Formula & Theory & Minimum distance across the interface d$_{min}$ [Å] & Interface dipole [eV] \\
\hline
silver gallium selenide (110) covered by CoSn (10$\bar{1}$0) & r2SCAN+rVV10 & 2.30 & -0.59 \\
Cmcm VB(010) on P63/mmc MoTe2(0001) & r2SCAN+rVV10 & 2.62 & -0.38 \\
P4/mbm YB4(100) on P-3m1 CaZn2As2(0001) & r2SCAN+rVV10 & 2.04 & 0.19 \\
silicon carbide (100) [F$\bar{4}$3m] covered by Cu$_2$CdSnTe$_4$ (001) & r2SCAN+rVV10 & 2.08 & -1.29 \\
boron arsenide (110) covered by hexagonal niobium nitride (10$\bar{1}$0) & r2SCAN+rVV10 & 1.50 & 1.23 \\
I4/mcm CuAl2(110) on I4mm Pb2ZrTiO6(110) [perovskite (100)] & r2SCAN+rVV10 & 1.83 & 1.34 \\
silver phosphate (100) covered by SrNb$_4$O$_6$ (001) & r2SCAN+rVV10 & 2.31 & -4.71 \\
ScAl$_3$N$_4$ (010) [wurtzite (11-20)] covered by praseodymium dihydride (111) & r2SCAN+rVV10 & 1.70 & 0.07 \\
tetragonal germanium dioxide (100) covered by gold (100) & r2SCAN+rVV10 & 2.58 & -0.46 \\
Pnma NiSi(001) on P2/c ScTaO4(010) & r2SCAN+rVV10 & 1.78 & 1.87 \\
potassium cuprate(III) (010) covered by palladium monogermanide (111) & r2SCAN+rVV10 & 2.15 & 2.49 \\
strontium pyroborate (001) covered by hafnium digermanide (010) & r2SCAN+rVV10 & 2.16 & 2.76 \\